Calculated properties

Calculations on a near-interface oxygen interstitial in a-Al2O3/ML-MoS2 (0.2 Å into the monolayer MoS2 from interface 1, bonded to 1 S at charge 0, bonded to 1 Al + 1 S at charge -2) with HSE06+D3(BJ) (remark: one site in one model; one charge is only metastable; includes a wider rearrangement of the stack; not converged with the cell's size; this method missed its lab check) yield a vertical level for charge -2 → -1 above the VBM of monolayer MoS2 of 1.98 eV, a Franck-Condon relaxation energy in charge state -1 after the vertical transition from -2 of 0.25 eV and a ΔQ (-1/-2) of 1.8 amu^½ Å.